First-principles data

baddeleyite-type HfO2, W substitutional on Hf paired with a Si substitutional on Hf, spin magnetic moments of 1 and 2 μB in charge states -1 and -2, respectively, metastable in charge state -1 | DD-r2SCAN (remark: may be a broken-symmetry spin state) | mass-weighted lattice relaxation ΔQ between the -1 and -2 charge states: 3.67 amu^½ Å | maximum atomic displacement between charge states -1 and -2: 0.34 Å
MgO, N substitutional on O paired with a B substitutional on Mg, charge +1, spin 1/2, about Cs symmetry, nucleus: Mg with 5 O at 2.04 to 2.13 Å and 1 N at 2.25 Å, 2.25 Å from the atom with the most spin, mean of 2 alike | PBEsol on HSE06 geometries (remark: this charge is never the stable one) | ²⁵Mg NQCC: 2.70 MHz | net unpaired spin inside the atomic Voronoi polyhedron: 0.005 electrons
diamond (C), Ga at a substitutional site, charge +1, spin 1, about C3v symmetry, nucleus: C with 3 C at 1.49 to 1.51 Å and 1 Ga at 1.82 Å, with the most spin, mean of 3 alike | DD-PBE0 on HSE06 geometries (remark: probably depends on the cell's size) | isotropic ¹³C hyperfine coupling constant: 11.3 MHz | dipolar ¹³C hyperfine coupling constant T (A∥ = a_iso + 2T): 13.7 MHz | net unpaired spin inside the atomic Voronoi polyhedron: 0.225 electrons
h-BN (P63/mmc), C substitutional on N paired with a Be substitutional on B, at the measured lattice, charge +1, spin 1/2, about Cs symmetry, nucleus: C with 2 B at 1.53 Å and 1 Be at 1.75 Å, part of the defect, 2.59 Å from the atom with the most spin | DD-PBE0 on HSE06 geometries | isotropic ¹³C hyperfine coupling constant: 22.6 MHz | dipolar ¹³C hyperfine coupling constant T (A∥ = a_iso + 2T): -35.9 MHz | net unpaired spin inside the atomic Voronoi polyhedron: -0.119 electrons
diffusion of the pair of substitutional Co and a vacancy on Ni sites along the Σ5 (310)[001] symmetric tilt grain boundary in CsCl-type NiAl | r2SCAN meta-GGA (remark: not checked against measurements) | segregation energy relative to the same defect in bulk NiAl (negative = favourable): -0.04 eV
Ga2O3 in the amorphous state, Ga atom (bonded to 4 O at 1.80 to 1.87 Å), quenched sample no. 7, free of defects | r2SCAN with semicore states (remark: such values missed their lab check; a learned potential made the glass) | C_Q (e²qQ/h) of ⁷¹Ga: 16.3 MHz
Rh(CH2CHCH2)(CO)2* dissociation to Rh(CH2CHCH)(CO)2* + H* on NH/Rh(111) with 6.0 NH species/nm², slab cell with a surface area of 1.01 nm² | optB88-vdW//rev-vdW-DF2 (remark: the same calculation in rev-vdW-DF2 missed its lab check on clean surfaces' barriers; the layer rearranges into a higher form than its reference, and a lower one may exist) | activation barrier relative to the adsorbed reactant: 1.00 eV | energy of the activated complex relative to the reactant in the gas phase: -1.39 eV | transition-state destabilization relative to the clean surface, both energies referenced to the gas (positive = less stable): 0.97 eV
rutile SnO2 (P42/mnm), In on Sn's site next to In on Sn's site, charge -1, spin 1/2, about Cs symmetry, nucleus: Sn with 6 O at 2.03 to 2.09 Å, 3.71 Å from the atom with the most spin | DD-PBE0 on HSE06 geometries | net unpaired spin inside the atomic Voronoi polyhedron: 0.000 electrons